[r2SCAN+rVV10] SiH2(NHtBu)2 adsorbed on Ru(0001), with a quarter layer of O in hcp hollows (2×2), molecularly adsorbed at 0.57 per nm² (remark: at best metastable, as a reacted form is lower in r2SCAN+rVV10): net Bader charge on the adsorbate = 0.20 e, work function change on adsorption = -0.80 eV